Simulation summary

- cleavage of hydrogen from surface-bound CH3CH2CHC, with CH3CHCHC and H both staying adsorbed, on C54-TiSi2(111) terminated by silicon: harmonic transition-state theory on rev-vdW-DF2 (remark: this method missed its lab check on barriers) log10 k_f(200 °C) in s⁻¹ 2.4, log10 k_f(300 °C) in s⁻¹ 4.1, log10 k_f(400 °C) in s⁻¹ 5.4, log10 of the reverse rate coefficient in s⁻¹ per surface site at 300 °C, for unit coverages of the reacting species 5.8
- bare W(100), one impact of a neutral 15 eV He atom, incident along the normal, on a line that passes 0.93 Å from W at the top and 1.44 Å from W 1.5 Å below the top, slab at 0 K, depths below the host's highest atom, negative above it: r²SCAN molecular dynamics (remark: one trajectory, not a mean) projectile kinetic energy at 0.5 fs 14.97 eV, projectile kinetic energy at 2.9 fs 14.90 eV, projectile kinetic energy at 5.3 fs 14.72 eV, projectile kinetic energy at 7.8 fs 13.91 eV, projectile kinetic energy at 10.5 fs 8.22 eV, projectile kinetic energy at 13.6 fs 11.04 eV
- reduced-density amorphous InGaZnO4 (ρ = 4.75 g cm⁻³), In atom (neighbours O at 2.10, 2.11, 2.15, 2.19 and 2.22 Å; nearest metal Ga at 3.01 Å; 7.28 Å from the defect) at an O vacancy holding one H (charge 0; as H on metal; the missing O was bonded to 1 Ga and 3 Zn; nearest metals Ga at 1.6 Å, Zn at 1.8 Å, Zn at 2.2 Å, Zn at 3.7 Å and Zn at 3.8 Å): HSE06 on r²SCAN geometries (remark: not checked against measurements; a learned potential made the glass; this method's Ga and In couplings were 30 to 70% too small in two measured radicals; the isotropic part lacks core polarization; this form is never the stable one in HSE06) isotropic hyperfine constant A_iso of ¹¹⁵In 89.0 MHz, smallest-magnitude eigenvalue of the In-115 hyperfine matrix 87.0 MHz, ¹¹⁵In hyperfine interaction along the principal axis of second-strongest coupling 87.0 MHz, strongest principal hyperfine coupling to the indium-115 nucleus 94.0 MHz
- fragmentation of gaseous NClBr2⁺ to NClBr⁺ and a neutral Br atom: ωB97M-V//ωB97X-D3(BJ) (remark: not checked against measurements) dissociation energy D_0 1.68 eV
- reaction Mo(C2H5)Cp2Cl* → Mo(C2H4)Cp2Cl* + H* on Mo(110): r²SCAN+rVV10//rev-vdW-DF2 (remark: the same calculation in rev-vdW-DF2 missed its lab check; the barrier may be far too high, as the path may not begin at the reactant's lowest pose; only an estimate, as no saddle converged) activation energy from the adsorbed reactant 0.48 eV
- HCOOH(a) → HCOO(a) + H(a) on the Ru(10-15) facet: optB88-vdW//rev-vdW-DF2 (remark: the same calculation in rev-vdW-DF2 missed its lab check) activation energy from the adsorbed reactant 0.44 eV, apparent activation energy relative to the gas-phase reactant -0.85 eV
- clean, unfunctionalized surface of amorphous Al2O3, reaction [C4H12NSi]* + Hf(NMe2)4 → NMe2* + [C4H12NSi]Hf(NMe2)3* (Hf(NMe2)4 = tetrakis(dimethylamido)hafnium) at a full inhibitor layer of (dimethylamino)trimethylsilane (bound by SiMe3(NMe2) → SiC4H12N* + CH3*; 0.9 per nm²), 1.11 nm² cell: HSE06-D3(BJ)//r²SCAN+rVV10 (remark: not checked against measurements; one patch of a glass that a learned potential made) ΔE, separated reactants → adsorbed products -0.99 eV
- the gas-phase dissociative ionization e⁻ + La(iPrCp) → La⁺ + iPrCp + 2 e⁻: r²SCAN-D4//ωB97X-D3(BJ) (remark: not checked against measurements; a ground state's spin is unsure; an atom's spin-orbit lowering may be too small) thermodynamic threshold (T = 0 K) 9.43 eV
- the aqueous cleavage of the Si-O bond of SiF3-OSi(OH)F2 (a cluster model of SiO2) by HF with H3O⁺, 3 further explicit waters, etchant at 1 mol/L, its parts already together, associative path: PBE0-D3(BJ)/SMD//B3LYP-D4 (remark: this method missed its lab check) G(product complex) − G(separated reactants) at 25 °C 35.9 kJ mol⁻¹
- bare TiN(100), surface Ti atom (bonded to 5 N, and to Cl of the adsorbate; 0.1 Å below the adsorbate-free surface's top heavy atom) beside intact adsorbed SiMe3Cl, coverage 0.86 per nm²: r²SCAN ΔSCF on r²SCAN+rVV10 geometries (remark: its lab check passed, but had no case like this; its calibration, in a metal, may not carry over; at best metastable, as a reacted form is lower) Ti 2p3/2 core-level binding energy relative to E_F (calibrated against one experimental peak) 454.82 eV
- gaseous GaCp⁺, doublet, cation of: (cyclopentadienyl)gallium: ωB97X-D3(BJ) zero-point energy 2.188 eV
- Si, Zn(Si) center, charge -1, spin 1/2, about Cs symmetry, nucleus: Si with 4 Si at 2.35 to 2.36 Å, 5.98 Å from the atom with the most spin: r²SCAN on HSE06 geometries N↑ − N↓ in the atom's Voronoi cell 0.023 electrons
- gas-phase dissociation BH(OMe)2 → B(OMe)2 + H: ωB97M-V//ωB97X-D3(BJ) (remark: not checked against measurements) dissociation energy at 0 K 4.61 eV
- gas-phase reaction SbCl2(NMe2) → SbCl2 + NMe2: a collision-limit estimate on ωB97M(2)//PBE0-D3(BJ) (remark: not checked against measurements) upper bound on log10(k∞/s⁻¹) at 200 °C -7.8, upper bound on log10(k∞/s⁻¹) at 300 °C -3.1, upper bound on log10(k∞/s⁻¹) at 400 °C 0.1
- WS2, PKA on the S sublattice, 2H polytype, bonded to 3 W, 150-atom cell at 0 K, at r2SCAN+rVV10's lattice, kicked about 3° off the line of one of its bonds, away from that neighbour, 98° from pointing at a bonded neighbour, 133° from the c axis, on a line that passes 0.3 Å from the S atom 4.8 Å ahead: r²SCAN molecular dynamics peak kinetic energy of any non-PKA atom (6.91 eV recoil) 1.2 eV, peak kinetic energy of any non-PKA atom (8.29 eV recoil) 1.8 eV, peak kinetic energy of any non-PKA atom (9.09 eV recoil) 2.1 eV, peak kinetic energy of any non-PKA atom (9.95 eV recoil) 0.4 eV
- the aqueous oxidation of the Ge-H bond of GeH(SiH3)F-H (a cluster model of SiGe) by H2O2, 3 further explicit waters, etchant at 1 mol/L, multistep oxidation: r²SCAN-D4/SMD//B3LYP-D4 (remark: this method missed its lab check; in ωB97M-V/SMD it lies below a neighboring minimum, so is no barrier from that side) first transition-state Gibbs energy referenced to infinitely separated reactants (germanium–oxygen bond formation and 2 hydrogen transfers, 25 °C) 44.0 kJ mol⁻¹
- O vacancy in amorphous In–Ga–Zn–O with a cation ratio In:Ga:Zn of 1:4:1, 174-atom sample no. 1: HISS + transition-state theory with r²SCAN prefactors (remark: a learned potential made the glass; not checked against measurements; corrected for the glass's own relaxation; a lower path may be missing) activation energy for defect diffusion (charge +2, 100–400 °C) 2.39 eV, log D_0 (base 10, D_0 in cm²/s) from the Arrhenius relation D = D_0 exp(-E_a/kT), q = +2, 100 to 400 °C -3.2
- amorphous mixed oxide of indium, gallium and zinc in the atomic proportions 2:1:1, In atom (bonded to 6 O; 3.14 Å from the defect) at interstitial H (charge -1; as H on metal; nearest metals Zn at 1.7 Å, Zn at 1.8 Å, In at 2.1 Å, In at 3.1 Å and In at 3.3 Å): r²SCAN (remark: such values missed their lab check, which had only other elements; a learned potential made the glass; usually not the lowest form at this charge; the sign means little, as η is near 1) ¹¹⁵In NQCC (C_Q) 142 MHz, quadrupole asymmetry parameter η 0.93
- gas-phase reaction Si(CH3)3(N(CH3)2) + SiH(OSiH3)3 → Si(CH3)3(Si(OSiH3)3) + HN(CH3)2, second reactant: a molecular model of a hydride; surface modeled: silica: r²SCAN-D4//ωB97X-D3(BJ) (remark: not checked against measurements) enthalpy of activation at 298 K (singlet pathway, from separated reactants) 181.1 kJ mol⁻¹
- free-standing (111) slab of polar orthorhombic (Pca21) ZrO2 with 5 cation layers, polar axis c, with 3 NH3 taken up on each face per 46 Å² cell: r²SCAN+rVV10 (remark: not checked against measurements) average nearest-neighbour bond length in cation plane 1 starting from the polarisation's positive face 2.143 Å, average nearest-neighbour bond length in cation plane 2 starting from the polarisation's positive face 2.143 Å, average nearest-neighbour bond length in cation plane 3 starting from the polarisation's positive face 2.141 Å, average nearest-neighbour bond length in cation plane 4 starting from the polarisation's positive face 2.142 Å, average nearest-neighbour bond length in cation plane 5 starting from the polarisation's positive face 2.154 Å
- SiBr4 adsorbed on bare NiSi(010), in the setting Pnma, whose b is the shortest axis, coverage 0.89 per nm², reacted: split into SiBr3 (on Ni and Si) and Br (on Si), 1 Br-Si bond opened: r²SCAN+rVV10 (remark: not checked against measurements; the thin slab distorts; the surface is metastable, as it has a lower form; other products may be lower) reactive adsorption energy E_ads vs. gas-phase adsorbate (more negative = stronger binding) -2.57 eV
- amorphous In-Zn oxide (In:Zn = 1:1), defect-free, quenched sample 1: LAK ΔSCF on r²SCAN geometries (remark: such values missed their lab check; a learned potential made the glass) avg. O 1s − In 3d BE separation shift (sample minus In2O3 crystal) 0.00 eV, avg. O 1s − Zn 2p BE separation shift (sample minus ZnO crystal) -0.55 eV
- reaction [Cu(C3H4N2)(H2O)3]⁺ ⇌ [Cu(C3H4N2)(OH)] + 2 H2O + H⁺ in aqueous solution, ligand, in any protonation state: pyrazole: PBE0-D3(BJ)/SMD//B3LYP-D4 with no outer waters and a literature proton hydration energy (remark: the same calculation in ωB97M-V/SMD missed its lab check; the method's mean absolute error on like measurements is 4.1 log units) pK_a at 25 °C 6.5
- model SiOCH: methylated a-SiO2, 2.8 Si-CH3 nm⁻², 1.4 OH nm⁻², reaction O-H* + Al(iBu)3 → O-Al(iBu)2* + isobutane (Al(iBu)3 = triisobutylaluminium), 1.45 nm² cell: rev-vdW-DF2//r²SCAN+rVV10 (remark: r2SCAN+rVV10 missed its lab check on barriers; one patch of a glass that a learned potential made; the slab may have a lower form) E_TS relative to the separated reactants -0.89 eV
- amorphous Ga2O3, O atom (neighbours Ga at 1.80 Å (which has 4 O), Ga at 1.87 Å (4 O), Ga at 1.93 Å (4 O); 2.11 Å from the defect) at an O vacancy holding one H (charge -1; as H on metal; the missing O was bonded to 3 Ga; nearest metals Ga at 1.6 Å, Ga at 1.9 Å, Ga at 2.4 Å, Ga at 3.2 Å and Ga at 3.5 Å): LAK on r²SCAN geometries (remark: such values missed their lab check; a learned potential made the glass; metals trap two of the electrons, and in HSE06 such forms are almost never as stable as charge +1) ¹⁷O QCC (C_Q) 4.03 MHz, quadrupole asymmetry parameter η 0.29
- pair of neutral S and K atoms in vacuum, lowest electronic state found, spin-unrestricted: scalar-relativistic Hartree-Fock (remark: unlike r2SCAN's) excess of α over β electrons at an interatomic distance of 0.7 Å 5, excess of α over β electrons at an interatomic distance of 0.8 Å 5
- slab of GaN with SiO2-covered polar faces, Ga atom (bonded to 4 N at 1.95 Å; 5.9 Å into the GaN from the interface at the Ga face (0001) of GaN) in a stack: HSE06 ΔSCF (remark: atoms' shifts narrowly missed their lab check; one small model of the interface) Ga 2p CLS vs. mean BE inside GaN 0.00 eV
- an isolated pair of neutral Ca and As atoms, lowest electronic state found: scalar-relativistic r²SCAN highest occupied molecular orbital (HOMO) energy at r = 1.8 Å -3.74 eV, highest occupied molecular orbital (HOMO) energy at r = 2 Å -3.93 eV, highest occupied molecular orbital (HOMO) energy at r = 2.2 Å -3.55 eV, highest occupied molecular orbital (HOMO) energy at r = 2.4 Å -3.76 eV
- Mo monomer on Cu(100) with a quarter of the first-layer atoms replaced by Co: transition-state theory on PBEsol (remark: not checked against measurements; a lower route may have been missed; functionals disagree on its spin; the added element's arrangement is assumed; the prefactor is assumed, and may be tenfold off) k_ex per path, adatom ↔ surface atom (T = 25 °C) 22000 s⁻¹, k_ex per path, adatom ↔ surface atom (T = 100 °C) 1.1e+06 s⁻¹, k_ex per path, adatom ↔ surface atom (T = 250 °C) 9.5e+07 s⁻¹, k_ex per path, adatom ↔ surface atom (T = 400 °C) 1.1e+09 s⁻¹
- amorphous ternary oxide containing indium and gallium in a mole ratio of 1 to 5, O atom (bonded to 3 Ga; 3.10 Å from the defect) at interstitial H (charge +1; as a hydroxyl; nearest metals Ga at 2.4 Å, Ga at 2.5 Å, In at 2.7 Å, Ga at 2.8 Å and Ga at 3.0 Å): r²SCAN (remark: not checked against measurements; a learned potential made the glass; without the cell's charged background, about 0.2 eV higher per unit of positive charge; with the core hole its sign may differ) initial-state ΔBE(O 1s) vs. the O mean in the defect-free film 0.23 eV, ΔE_B(O 1s, initial state) with respect to the same site in the defect-free cell 0.06 eV
- H-free amorphous silicon oxycarbide with 9 at.% C (Si42C10O64 model), one Xe atom, at one cell's lowest site, centred 3.46 Å from the nearest atom of the undisturbed glass, closest contact Xe to O 3.49 Å: r²SCAN on r²SCAN+rVV10 geometries (remark: not checked against measurements; the glass is a bond-switching model) energy of solution from the gas phase (negative if energetically favourable) -0.06 eV
- amorphous TiO2 with 4.1 OH per nm², reaction O-H* + Hf(NMe2)4 → O-Hf(NMe2)3* + HNMe2 (Hf(NMe2)4 = tetrakis(dimethylamido)hafnium) at a full inhibitor layer of pyridine (bound by pyridine + H* → C5H6N*; 1.4 per nm²), less one molecule per cell,, 1.46 nm² cell: optB88-vdW//r²SCAN+rVV10 (remark: not checked against measurements; one patch of a glass that a learned potential made) ΔE, separated reactants → adsorbed products -3.41 eV, energy of the separated products relative to the separated reactants -1.97 eV